First-principles data

Crystal, Symmetry, Functional, Calculated band-gap energy [eV]
monoclinic La3 N1 P1, P21/m, r2SCAN+rVV10, 0.00